Calculated properties

- Ti3Ni13 (P-6m2): PET-OMat-S (machine-learned potential) ΔH$_{f}$ -0.3 eV atom⁻¹
- KRbTiBrCl₅ (Imm2): GGA-PBEsol ΔH$_{f}$ -1.8 eV atom⁻¹
- O$_{2}$PdRb$_{2}$ (Cmc2$_{1}$, No. 36): r²SCAN ΔH$_{f}$ -1.1 eV atom⁻¹
- PuOs2Si2 (I4/mmm): DFT-LDA ΔH$_{f}$ -0.6 eV atom⁻¹